At the hybrid DFT (HSE06) level, AsLiO6Te [P-31c, trigonal] shows a calculated smallest direct gap of 4.96 eV. At the Boltzmann equation in PBEsol level, hexagonal O2SY2 (temperature: 300) shows a PBEsol-BTE ⟨κ_lat⟩ at 300 K of 15.78 W/m·K, a lattice thermal conductivity along the least conductive direction at 300 K (BTE, PBEsol) of 12.12 W/m·K, a lattice thermal conductivity anisotropy κ_max/κ_min at 300 K (PBEsol, BTE) of 1.45, a mean frequency-normalised phonon broadening at 300 K from Boltzmann transport with the PBEsol functional of 1.11 % and a relative contribution of phonon coherences to the lattice thermal conductivity at 300 K (BTE, PBEsol) of 0.75 %. At the r²SCAN+rVV10 level, SiW2 (013) [Fddd, orthorhombic] shows a workfunction of 4.69 eV. At the DFT-PBEsol level, CaCu6Ge2 [P4/mmm, tetragonal] shows a compression modulus of 107 GPa. According to DFT (r2SCAN), C3Lu2Mo2 [C2/m, monoclinic] has a shear modulus of 95 GPa and an E of 241 GPa. At the DFT (r2SCAN) level, Ag3Pd6Te [P2/m, monoclinic] shows a magnetic moment per atom of 0.00 Bohr magnetons per atom. According to DFT (r2SCAN), Pr2CuSi2 [C2/m] has a volume of 22.3 A^3/atom. According to DFT (r2SCAN), CoTcZr2 (111) [Fm-3m, cubic] has a workfunction of 3.45 eV.